crystal & space group & system & functional & remark & result \\
\hline
CaZrP2O8 & C2/m & - & DFT-HSE06 & - & calculated band-gap energy 5.7 eV \\
tetragonal Ga$_4$GePb$_4$S$_{12}$ & P$\bar{4}$2$_1$c, tetragonal & +1.2% (001) biaxial strain & DFT-r2SCAN & without LO-TO splitting & top zone-centre optical mode 398 cm⁻¹ \\